We ran TASK on a near-interface N vacancy in SiO2/Si3N4 (a-SiO2 side, 1.1 Å from interface 1, site with 3 Si nearest neighbors) (remark: one site in one model; shallow levels aren't counted; the defect moves or rebonds away from this site; probably a metastable form) and found that its thermodynamically stable charge state with E_F at the valence band maximum of amorphous Si3N4 is 1 e and its q(E_F = E_CBM), a-Si3N4 is -1 e.